Computed values

Y2Ir2Cu in Immm was studied in r2SCAN, where its superconducting Tc (mu* = 0.10) equals 1.1 K and its superconducting Tc (mu* = 0.16) equals 0.29 K.

Within r2SCAN, Sc$_{2}$RuAg in P4/mmm is found to have a superconducting Tc (mu* = 0.10) of 0.00 K and a superconducting Tc (mu* = 0.16) of 0.00 K.

Ti$_{2}$InC MAX phase was studied in r2SCAN, where its superconducting Tc (mu* = 0.10) equals 0.00 K and its superconducting Tc (mu* = 0.16) equals 0.00 K.

Y$_{8}$C$_{3}$OSe$_{4}$ in R-3m was studied in r2SCAN, where its superconducting Tc (mu* = 0.10) equals 0.21 K and its superconducting Tc (mu* = 0.16) equals 0.00 K.

Within PBEsol with spin–orbit coupling, PtTe2 in P-3m1 is found to have a superconducting Tc (mu* = 0.10) of 0.22 K and a superconducting Tc (mu* = 0.16) of 0.00 K.

Sc$_{2}$Rh$_{5}$SiB$_{2}$ in P4/mbm was studied in r2SCAN, where its superconducting Tc (mu* = 0.10) equals 0.00 K and its superconducting Tc (mu* = 0.16) equals 0.00 K.

Within PBEsol with spin–orbit coupling, 1T-ZrTe2 in P-3m1 is found to have a superconducting Tc (mu* = 0.10) of 0.36 K and a superconducting Tc (mu* = 0.16) of 0.00 K.

LaRh$_{2}$Zn$_{4}$ in P4$_{2}$/mnm was studied in r2SCAN, where its superconducting Tc (mu* = 0.10) equals 0.34 K and its superconducting Tc (mu* = 0.16) equals 0.00 K.

Sc$_{5}$Ge$_{3}$S in P6$_{3}$/mcm was studied in r2SCAN, where its superconducting Tc (mu* = 0.10) equals 0.00 K and its superconducting Tc (mu* = 0.16) equals 0.00 K.

NiSbSe in P2$_{1}$3 was studied in r2SCAN, where its superconducting Tc (mu* = 0.10) equals 0.00 K and its superconducting Tc (mu* = 0.16) equals 0.00 K.

Sc5Bi4Se in I4/mmm was studied in PBEsol with spin–orbit coupling, where its superconducting Tc (mu* = 0.10) equals 0.35 K and its superconducting Tc (mu* = 0.16) equals 0.00 K.

Within r2SCAN, Pt$_{2}$In$_{3}$ in P-3m1 is found to have a superconducting Tc (mu* = 0.10) of 0.00 K and a superconducting Tc (mu* = 0.16) of 0.00 K.

CrB-type nickel monoboride was studied in r2SCAN, where its superconducting Tc (mu* = 0.10) equals 0.00 K and its superconducting Tc (mu* = 0.16) equals 0.00 K.

In$_{2}$Ti$_{5}$N$_{3}$ in R-3m was studied in r2SCAN, where its superconducting Tc (mu* = 0.10) equals 5.0 K and its superconducting Tc (mu* = 0.16) equals 1.7 K.

Within r2SCAN, CaGaN in P4/nmm is found to have a superconducting Tc (mu* = 0.10) of 0.00 K and a superconducting Tc (mu* = 0.16) of 0.00 K.

Mg$_{4}$Ir$_{7}$As$_{6}$ in Im-3m was studied in r2SCAN, where its superconducting Tc (mu* = 0.10) equals 3.5 K and its superconducting Tc (mu* = 0.16) equals 1.6 K.

Within r2SCAN, MgAlSi in Pnma is found to have a superconducting Tc (mu* = 0.10) of 0.57 K and a superconducting Tc (mu* = 0.16) of 0.00 K.

NiAs-type IrSn in P6$_{3}$/mmc was studied in r2SCAN, where its superconducting Tc (mu* = 0.10) equals 0.19 K and its superconducting Tc (mu* = 0.16) equals 0.00 K.

Within PBEsol with spin–orbit coupling, Pt$_{2}$Ge in I4/mmm is found to have a superconducting Tc (mu* = 0.10) of 0.00 K and a superconducting Tc (mu* = 0.16) of 0.00 K.

Within r2SCAN, hcp Al in P63/mmc is found to have a superconducting Tc (mu* = 0.10) of 1.7 K and a superconducting Tc (mu* = 0.16) of 0.31 K.

Within r2SCAN, SrAuSi3 in I4mm is found to have a superconducting Tc (mu* = 0.10) of 2.3 K and a superconducting Tc (mu* = 0.16) of 0.66 K.

TaO (tantalum monoxide) in Pm-3m was studied in r2SCAN, where its superconducting Tc (mu* = 0.10) equals 2.5 K and its superconducting Tc (mu* = 0.16) equals 0.77 K.

ZrNi$_{2}$Si$_{2}$ in I4/mmm was studied in r2SCAN, where its superconducting Tc (mu* = 0.10) equals 0.00 K and its superconducting Tc (mu* = 0.16) equals 0.00 K.

Within PBEsol with spin–orbit coupling, Sb$_{2}$Te in Cmcm is found to have a superconducting Tc (mu* = 0.10) of 5.4 K and a superconducting Tc (mu* = 0.16) of 3.3 K.